First-principles data

When O solute at the (20-21)[1-210] symmetrical tilt grain boundary in hcp Ru (on a Ru site at a distance of 0.7 Å from the grain boundary plane, 1 solute atom per 0.72 nm² of boundary) is calculated with r2SCAN (remark: this method missed its lab check), the E<sub>seg</sub> vs. interstitial solute in bulk Ru (E<sub>seg</sub> < 0: segregation favored) is -0.19 eV.